- bare, unpassivated NiSi(010) (space group No. 62, Pnma setting, b shortest), Ta atom (bonded to 5 F, and to Ni of the surface) of intact adsorbed TaF5, adsorption density 0.89 nm⁻²: RPBE ΔSCF on r²SCAN+rVV10 geometries (remark: not checked against measurements; the thin slab distorts; the surface is metastable, as it has a lower form; partly dissociated, with a bond stretched by over 18%; at best metastable, as a reacted form is lower; less sure for a transition metal in a compound) EB(Ta 4f7/2) + Φ(adsorbate-free surface) − EB(Ta 4f7/2 of Ta bonded to 5 F in gas-phase TaF5) -4.76 eV